{"formula": "bare GaAs(110) surface", "case": "O atom (bonded to 2 O) of intact adsorbed O3, adsorbed at an areal density of 0.74/nm²", "xc": "r2SCAN+rVV10", "remark": "at best metastable, as a reacted form is lower; a bond of the surface opens", "minimum bond distance r_min(O–O) [Å]": 1.41, "upper end of the O–O bond-length range [Å]": 1.50, "height along the surface normal, measured from the adsorbate-free slab's topmost heavy atom [Å]": 0.2}